We ran r²SCAN on a (11-20)-oriented surface of AgCoO2 (R-3m) (8.5-Å-thick slab) (remark: doubtful: it includes the strain energy of another functional's geometry) and found that its E_surf is 1.7 J/m².
When a (110)-oriented surface of NbP (I41md) (8.3-Å-thick slab) is calculated with SCAN (remark: doubtful: it includes the strain energy of another functional's geometry), the E_surf is 2.3 J/m².
When the (110) surface of chalcopyrite CuInS2 (I-42d) (3.9 Å film) is calculated with MACE-MPA-0+D3(BJ) (machine-learned potential), the E_surf is 0.6 J/m².
When a (110)-oriented surface of TiMoN (I41md) (4.4-Å-thick slab) is calculated with GGA-PBE (remark: doubtful: it includes the strain energy of another functional's geometry), the E_surf is 2.8 J/m².
When the (110) surface of PdNiGeSi (Pmm2) (9.3 Å film) is calculated with GGA-PBE (remark: doubtful: it includes the strain energy of another functional's geometry), the E_surf is 0.7 J/m².
We ran r²SCAN on a (100)-oriented surface of V3B2 (P4/mbm) (11.5-Å-thick slab) (remark: doubtful: it includes the strain energy of another functional's geometry) and found that its E_surf is 4.2 J/m².
We ran PET-OMAD-S (machine-learned potential) on a (111)-oriented surface of TaRu3 (Pm-3m) (6.7-Å-thick slab) and found that its E_surf is 2.6 J/m².
When a (101)-oriented surface of Bi2O2Se (I4/mmm) (3.7-Å-thick slab) is calculated with SevenNet-0 (machine-learned potential), the E_surf is 0.3 J/m².
When a (0001)-oriented surface of trigonal Te (P3121) (11.9-Å-thick slab) is calculated with PBE+D3(BJ), the E_surf is 0.5 J/m².
We ran GGA-PBE on a (11-20)-oriented surface of NbC (P63/mmc) (6.2-Å-thick slab) (remark: doubtful: it includes the strain energy of another functional's geometry) and found that its E_surf is 3.0 J/m². Experimentally, NbC (Fm-3m) has a mean surface energy of 2.35 J/m².
We ran MACE-MPA-0 (machine-learned potential) on the (010) surface of FeNiB2 (Amm2) (4.4 Å film) and found that its E_surf is 2.5 J/m².
We ran PET-MAD-S 1.6 (machine-learned potential) on a (010)-oriented surface of MoP2 (Cmc21) (16.8-Å-thick slab) and found that its E_surf is 1.4 J/m².
When a (010)-oriented surface of Cd2HgSeTe2 (Imm2) (6.9-Å-thick slab) is calculated with r²SCAN (remark: doubtful: it includes the strain energy of another functional's geometry), the E_surf is 0.3 J/m².
We ran r²SCAN+SOC on a (11-20)-oriented surface of YLuSe2F2 (R-3m) (4.0-Å-thick slab) (remark: doubtful: it includes the strain energy of another functional's geometry) and found that its E_surf is 0.5 J/m².
We ran BLYP on a (010)-oriented surface of Ta3Mo2 (Fmmm) (4.6-Å-thick slab) (remark: doubtful: it includes the strain energy of another functional's geometry) and found that its E_surf is 2.1 J/m².
We ran PBE+D3(BJ) on a (11-20)-oriented surface of ordered Cd0.5Zn0.5S0.5Se0.5 (R3m) (10.0-Å-thick slab) (remark: doubtful: it includes the strain energy of another functional's geometry) and found that its E_surf is 0.5 J/m².